At the r2SCAN level, La2PdGe [#11] shows an average formation energy E_f for a vacancy set of 1.62 eV. At the r2SCAN level, Fe2Co5Si [#55] shows an average formation energy E_f for a vacancy set of 1.49 eV. At the r2SCAN level, Ti2NbPd [Fm-3m] shows an average formation energy E_f for a vacancy set of 1.28 eV. According to r2SCAN, Co5Al3 [#65] has an average formation energy E_f for a vacancy set of 1.39 eV. At the r2SCAN level, Zr3Si [#86] shows an average formation energy E_f for a vacancy set of 2.59 eV. According to r2SCAN, Mn4FeGe3 [#162] has an average formation energy E_f for a vacancy set of 1.10 eV. At the r2SCAN level, CaAu2Si [#63] shows an average formation energy E_f for a vacancy set of 0.87 eV. According to r2SCAN, L21 Rh2MnAl has an average formation energy E_f for a vacancy set of 1.79 eV. According to r2SCAN, U2Re3Si5 [#128] has an average formation energy E_f for a vacancy set of 2.14 eV. At the r2SCAN level, B2 TiCo [Pm-3m] shows an average formation energy E_f for a vacancy set of 2.01 eV. According to r²SCAN+rVV10, Cs4KBi4 [#12] has an average formation energy E_f for a vacancy set of 0.91 eV. According to r2SCAN, Na2LaGe4 [#71] has an average formation energy E_f for a vacancy set of 0.28 eV.